{"formula": "hexagonal Ta2AlC", "sg": "#194", "case": "Ta-site Ru (Ru_Ta)", "xc": "r²SCAN", "local magnetic moment on Ru [Bohr magnetons]": 0.0, "trace of the relaxation volume tensor [Å3]": -3.2, "shortest Ru-C interatomic distance [Å]": 2.19, "shortest Ru-Al interatomic distance [Å]": 2.71}
{"formula": "solid Si5H8Cl4 (SMILES Cl[SiH2][Si]([SiH2]Cl)([SiH2]Cl)[SiH2]Cl)", "case": "molecular crystal, space group I-4, 1 formula unit per primitive cell", "xc": "r²SCAN+rVV10//rev-vdW-DF2", "remark": "the same calculation in rev-vdW-DF2 missed its lab check on differences between like compounds", "ΔE_sub (static, no vibrations) [kJ/mol]": 115.6, "molar enthalpy of sublimation at T = 298 K [kJ/mol]": 109.3}
{"formula": "clean (110) facet of W", "case": "ZrCl4 adsorbed on a full inhibitor layer of aniline (bound by aniline → C6H6N* + ½ H2; 2.0 per nm²), less one molecule per cell,, 1.48 nm² cell", "xc": "transition-state theory on rev-vdW-DF2//r²SCAN+rVV10", "remark": "not checked against measurements; with estimated vibrations", "molecular desorption activation energy from the local Arrhenius slope at 250 °C [eV]": 3.34, "log10 of the rate constant for non-dissociative desorption in s⁻¹ at 150 °C": -22.1, "log10 of the rate constant for non-dissociative desorption in s⁻¹ at 250 °C": -14.5, "log10 of the rate constant for non-dissociative desorption in s⁻¹ at 350 °C": -9.3}
{"formula": "amorphous-state HfOF2", "case": "ligand transfer F* + SiCl4 → Cl* + SiFCl3, which hands Cl to a top Hf atom (originally bonded to 6 F), 1.39 nm² cell", "xc": "rev-vdW-DF2//r²SCAN+rVV10", "remark": "r2SCAN+rVV10 missed its lab check on barriers; a higher saddle may lie on the way; one site of one small amorphous model", "activation barrier relative to the adsorbed state [eV]": 0.93, "transition state energy with respect to the separated reactants [eV]": 0.51, "reverse activation barrier relative to the adsorbed products [eV]": 0.94, "overall barrier including desorption (largest rise from any state to a later one) [eV]": 0.93}
{"formula": "surface reaction COH_ads → OH_ads + C_ads at the N/Ti-terminated (100) surface of TiN", "xc": "rev-vdW-DF2", "remark": "this method missed its lab check", "E_a from the adsorbed reactant [eV]": 0.32}
{"formula": "CH3CH2CH3* → CH3CH2CH2* + H* on the Ni/Si-terminated NiSi(010) surface (lattice parameters b < a < c)", "xc": "harmonic transition-state theory on optB88-vdW//rev-vdW-DF2", "remark": "the same calculation in rev-vdW-DF2 missed its lab check on barriers", "200 °C forward rate constant, log10(k/s⁻¹)": -1.1, "300 °C forward rate constant, log10(k/s⁻¹)": 1.1, "400 °C forward rate constant, log10(k/s⁻¹)": 2.7, "log10 of the reverse reaction rate per site in s⁻¹ at unit coverages and 300 °C": -2.6, "log10 of the fraction of gas-phase collisions with the surface that lead to reaction at 300 °C": -10.8}
{"formula": "In-Zn-O in the amorphous phase (In:Zn at. ratio 1:3)", "case": "O atom (bonded to 4 Zn; 3.04 Å from the defect) at an O vacancy (charge +2; the missing O was bonded to 2 In and 1 Zn; nearest metals In at 2.3 Å, Zn at 2.3 Å, In at 2.7 Å, Zn at 2.8 Å and Zn at 2.9 Å)", "xc": "HSE06 on r²SCAN geometries", "remark": "such values missed their lab check; a learned potential made the glass; the sign means little, as η is near 1", "¹⁷O NMR quadrupolar coupling parameter C_Q [MHz]": 3.19}
{"formula": "O vacancy with added F near the interface of SiO2 on the polar faces of GaN", "case": "0.7 Å into the amorphous SiO2 from interface 1, the Ga face, (0001), of GaN against SiO2", "xc": "HSE06", "remark": "one site in one model; this method missed its lab check", "E_t − E_v (+1/0), GaN [eV]": 2.91}
{"formula": "cubic Si", "sg": "#227", "case": "Pt replacing Si at the 90° Lomer dislocation, Burgers vector 1/2⟨110⟩, line along ⟨110⟩, glide plane (001), core structure: 5/7 ring, one defect per 15.4 Å of line", "xc": "r²SCAN", "remark": "this method missed its lab check; the crystal between the cell's cores is strongly sheared", "binding energy to the dislocation in charge state 0 (positive = attractive) [eV]": 1.16}
{"formula": "gas-phase dissociative electron attachment e⁻ + CF3CHFCF3 → i-C3F7⁻ + H", "case": "parent molecule: 1,1,1,2,3,3,3-heptafluoropropane", "xc": "ωB97M-V//ωB97X-D3(BJ)", "remark": "not checked against measurements", "thermodynamic threshold (T = 0 K) [eV]": 1.74}
{"formula": "splitting of a free SOCl2 molecule into neutral SCl2 and O fragments", "xc": "ωB97M-V//ωB97X-D3(BJ)", "remark": "not checked against measurements", "0 K bond dissociation energy [eV]": 4.31}
{"formula": "cubic Y2O3", "sg": "Ia-3", "case": "Ge on Y's site next to N on O's site, charge +4, C1 symmetry, local vibrational mode: the 4th highest of 4 found about its light atoms", "xc": "r²SCAN", "remark": "its lab check passed, but had no case like this; may lie within the host's longitudinal optical band", "mode frequency (harmonic) [cm^-1]": 641, "harmonic vibrational frequency with the defect's ¹⁴N replaced by ¹⁵N [cm^-1]": 627}